{"formula": "SrMgZn₂Ge₂(11-20) surface", "sg": "P-3m1", "case": "10.7 Å film", "xc": "hybrid DFT (HSE06)", "remark": "doubtful: it includes the strain energy of another functional's geometry", "E_surf [J/m²]": 0.66}
{"formula": "magnesium hexafluorostannate(11-20) surface", "sg": "R-3", "case": "8.0 Å film", "xc": "DFT-PBEsol", "E_surf [J/m²]": 0.69}